Simulation summary

## Ni2Pd4Cu3In3 (P-1)
r2SCAN results
density: 10.28 g/cm³
energy above competing phases: 62 meV/atom
cohesive energy: 3.99 eV/atom
states at Fermi level: 0.23 per eV per atom

## Li<sub>4</sub>GaAl<sub>3</sub>O<sub>8</sub> (P1)
r2SCAN results
shear modulus: 59 GPa
Young's modulus: 148 GPa

## monoclinic WO<sub>3</sub> (P2<sub>1</sub>/c)
r2SCAN+U results
shear modulus: 48 GPa
Young's modulus: 104 GPa

## Mo<sub>2</sub>Te<sub>3</sub>Se (P3m1)
r2SCAN+rVV10 results
formation energy: -0.40 eV per atom

## Y6Hf7P14 (R-3), interstitial He
r2SCAN results
change of the cell's net moment with one He atom added: 0.00 μB

## ScNi<sub>3</sub>Cu<sub>2</sub> (P2<sub>1</sub>3), (201) facet
r2SCAN results
surface energy: 2.12 J/m²

## GeSi<sub>3</sub>C<sub>4</sub> (P6<sub>3</sub>mc), (11-20) facet
r2SCAN+rVV10 results
surface energy: 3.14 J/m²

## La4Y26HgN30 (P4/mmm)
r2SCAN results
volume: 16.1 Å³ per atom

## alpha-ThNi<sub>2</sub>P<sub>2</sub>, (201) facet
RPBE results
adsorption energy of H by RPBE: -0.61 eV
adsorption energy of N by RPBE: -1.08 eV
adsorption energy of H less that of N by RPBE: 0.47 eV

## Ti<sub>4</sub>Hg<sub>2</sub>InC<sub>3</sub> (R3m)
r2SCAN results
volume: 14.9 Å³ per atom

## LaPrSn<sub>6</sub> (P4/mmm)
r2SCAN results
formation energy: -0.53 eV per atom

## NaMnW2O8 (P-1)
r2SCAN results
bulk modulus: 94 GPa

## Ta<sub>2</sub>WCo<sub>2</sub>Au<sub>2</sub> (I4/mmm)
r2SCAN results
volume: 15.4 Å³ per atom

## Zr<sub>3</sub>(CN<sub>2</sub>)N<sub>3</sub> (Pmmm)
r2SCAN results
formation energy: -1.29 eV per atom

## Hf<sub>8</sub>Cu<sub>5</sub>Pb<sub>2</sub> (I4/mmm)
r2SCAN results
density: 12.54 g/cm³
energy above competing phases: 67 meV/atom
cohesive energy: 5.18 eV/atom
states at Fermi level: 0.40 per eV per atom

## RhPt<sub>4</sub>Cu<sub>2</sub> (R-3m)
r2SCAN results
remark: the magnetic order is undecided
magnetic moment: 0.14 μB per atom